With r²SCAN, we obtain for Cu7MgO20Y8 [P1] a magnetization M of 0.03 Bohr magnetons per atom.